Calculated properties

formula	space group	method	ΔEf [eV atom⁻¹]
NbTiHf2N4	R3m, #160	GGA-PBEsol	-1.70